Computed values

crystal; symmetry; theory; C44 [GPa]; C55 [GPa]; C66 [GPa]; C15 [GPa]; C25 [GPa]; C35 [GPa]
Fe2Ti2O7; C2/m; r2SCAN+U; 35.0; 55.2; 52.0; 6.7; 17.6; -3.2